At the BEEF-vdW level, Ni6Zn2N (Fm-3m) (remark: doubtful: it includes the strain energy of another functional's geometry) shows a formation energy of -0.13 eV atom⁻¹. According to MS2, a sheet of BiBrPo (P3m1) (2-layer slab) has an effective mass of electrons of 0.21 m₀. According to HSE06+D3(BJ), As$_\text{S}$ in SSe$_4$TeZr$_3$ (P3m1) (1 out of 4) (remark: doubtful: the average over energy may be far from the value at the Fermi level itself, and can even change the other way) has a near-Fermi-level density of states (DOS, window half-width ≈ 0.4 eV) of 0.092 states/eV per atom. At the PBEsol level, SrAgCu2Sb2 (P-3m1) shows a lowest Γ-point phonon frequency excluding acoustic modes (imaginary reported as negative) of 67.51 cm^-1. According to N12, La2AlInO2 (P4mm) has a near-Fermi-level density of states (DOS, window half-width ≈ 0.4 eV) of 0.460 states/eV per atom and an alloy formation enthalpy from the P4/nmm parent compounds LaInO and LaAlO of 9.487 meV per atom. According to PBEsol, Va$_\text{Te}^{0}$ (site 3 of 8) in BeCd$_2$Te$_8$Zn$_5$ (R3m) (48-atom simulation cell, with respect to the elemental phases) has a formation enthalpy of 2.74 eV. According to HISS, Mo$_\text{Nb}$ in cubic perovskite BaNbO$_3$ (Pm-3m) (1 out of 8) (remark: doubtful) has a net magnetic moment of the simulation cell (spin only) of 1.5 Bohr magnetons. According to PBEsol, Ga$_4$SiSr$_2$Zn$_3$ (P-4m2) has a near-Fermi-level density of states (DOS, window half-width ≈ 0.4 eV) of 0.319 states/eV per atom. At the N12 level, MoNb$_3$W$_2$ (P4/mmm) shows a calculated band gap E$_g$ of 0.00 eV. According to PBEsol, the (101) face of AlFeMn (P4/nmm) (10.7 Å thick) has a specific surface energy of 2.60 J/m^2. At the r2SCAN level, a neutral Sb vacancy (4-fold site) in RbMg4Sb3 (P4/mmm) (32-atom cell) (remark: doubtful) shows a net magnetic moment of the simulation cell (spin only) of 1 Bohr magnetons. According to PBEsol, the (001) face of Co$_5$TaTi$_6$ (Immm) (12.6 Å thick) has a near-Fermi-level density of states (DOS, window half-width ≈ 0.2 eV) of 1.019 states/eV per atom and a largest single-site spin moment (m$_{max}$) of 0.000 Bohr magnetons. According to rev-vdW-DF2, the (100) face of Ag$_8$Y (I4/mmm) (8.8 Å thick) (remark: doubtful: it includes the strain energy of another functional's geometry) has a specific surface energy of 1.09 J/m^2. According to LDA, a neutral Zn-on-Sc antisite in CaSc2Zn9 (C2/m) (36-atom cell, from the pure elements) (remark: doubtful: it includes the strain energy of another functional's geometry) has a formation enthalpy of 1.53 eV. According to HSE06, the (010) surface of YBiO4 (C2/c) (16.6 Å film) has a calculated E$_g$^dir of 2.612 eV. At the r2SCAN+SOC level, PSc$_3$Te (P2$_1$/m) shows a near-Fermi-level density of states (DOS, window half-width ≈ 0.4 eV) of 0.746 states/eV per atom. According to HSE06, Pt$_\text{Ag}$ in chalcopyrite silver aluminum sulfide (I-42d) (1 out of 8) (remark: doubtful) has a calculated largest eigenvalue gap in the neighborhood of the Fermi level of 1.484 eV. Experiment gives undoped AgAlS2 (chalcopyrite, I-42d) a band gap of 3.13 eV. According to optPBE-vdW, the (10-10) surface of GdPdAl (P-62m) (6.2 Å film) (remark: doubtful: it includes the strain energy of another functional's geometry) has a specific surface energy of 1.32 J/m^2. According to BEEF-vdW, a sheet of In$_8$S$_2$Se$_5$Te (Pm) (2-layer slab) has a calculated E$_g$^dir of 1.194 eV. At the PBEsol+DMFT level, Fe$_2$Se$_3$ (iron(III) selenide) (R-3c) shows a long-time d-shell moment in the paramagnet (maximum over sites) of 0.346 Bohr magnetons, a maximum short-time (τ = 0) d-shell moment of 1.685 Bohr magnetons and a mass enhancement m*/m of 1.450. At the r2SCAN level, a neutral Mg vacancy (next to 3 Au, 1 Mg and 12 Zn) in Mg3AuZn8 (Cm) (36-atom cell) shows an average outward relaxation of the first-neighbor shell around the defect of -0.026 Å and a displacement d$_{max}$ of the most displaced host atom of 0.236 Å. At the PBEsol level, Va$_\text{Se}^{0}$ in a sheet of Se$_2$Ta$_5$ (simulation box of 28 atoms) (remark: doubtful) shows a work function of 3.84 eV. At the r2SCAN+SOC level, a neutral Mo-on-Nb antisite (next to 6 Nb and 2 W) in TaNb3W3Mo (R3m) (32-atom cell, from the pure elements) shows a formation enthalpy of -0.29 eV. According to HSEsol, the (100) face of Al$_2$GaIn$_3$N$_6$ (C2) (9.9 Å thick) has an IP of 5.89 eV.